DFT results

Crystal & Symmetry & Functional & Result \\
\hline
hexagonal intermetallic Zr$_3$Co$_2$IrGa$_3$ & P$\bar{6}$2m, No. 189 & r2SCAN & quadrupole coupling size (Co) 92.0 MHz; highest NQR line (Co) 19.7 MHz; field gradient Vzz (Ga) 3.82 ×10²¹ V/m²; field gradient's asymmetry (Ga) 0.03; quadrupole coupling size (Ga) 15.8 MHz; highest NQR line (Ga) 7.90 MHz \\
La2Pd2Ge & Immm & r2SCAN & mean interband ε2 from 800 to 2500 nm 29 \\
orthorhombic intermetallic Fe$_5$Co$_3$ & Pmmm, No. 47 & r2SCAN & reflectance (450 nm) 52 %; reflectance (550 nm) 52 %; reflectance (633 nm) 54 %; reflectance (650 nm) 54 % \\
tetragonal PdCs$_2$I$_2$Cl$_4$ & I4/mmm, No. 139 & r²SCAN+rVV10 & calculated band gap 0.89 eV \\
orthorhombic intermetallic HfNbMo & Imma, No. 74 & r2SCAN & formation energy -0.09 eV per atom \\
tetragonal rubidium beryllium phosphide (RbBe$_4$P$_3$) & P4/mmm, No. 123 & r2SCAN & mean electron effective mass 0.40 electron masses \\
monoclinic intermetallic ScZn$_{11}$Ga & C2/m, No. 12 & r2SCAN & unscreened plasma energy of free electrons 5.65 eV; least unscreened plasma energy over polarisations 5.08 eV; lowest plasmon 12.80 eV; plasmonic quality −ε1/ε2 at 633 nm 0.00; sunlight absorbed by an opaque piece 32 %; daylight through a 10 nm film 9 % \\
Ti2V2Mn & I4/mmm & r2SCAN & volume 14.7 Å³ per atom \\
C10H12BrNO3S & P21 & r²SCAN+rVV10 & field gradient Vzz (N) -10.4 ×10²¹ V/m²; field gradient's asymmetry (N) 0.22; quadrupole coupling size (N) 5.16 MHz; highest NQR line (N) 4.15 MHz; field gradient Vzz (S) 2.83 ×10²¹ V/m²; field gradient's asymmetry (S) 0.19 \\
Mg2NiRhGe2 & Ibam & r2SCAN & reflectance (450 nm) 37 %; reflectance (550 nm) 50 %; reflectance (633 nm) 49 %; reflectance (650 nm) 49 % \\
monoclinic CaTeF$_6$ & C2/m, No. 12 & r2SCAN & mean electron effective mass 1.60 electron masses \\
rhombohedral barium iridium niobium oxide (Ba$_4$Ir$_3$NbO$_{12}$) & R$\bar{3}$m, No. 166 & r2SCAN & elastic constant (C11) 228 GPa; elastic constant (C12) 90.0 GPa; elastic constant (C13) 102 GPa; elastic constant (C33) 279 GPa; elastic constant (C44) 37.7 GPa; elastic constant (C14) 1.1 GPa \\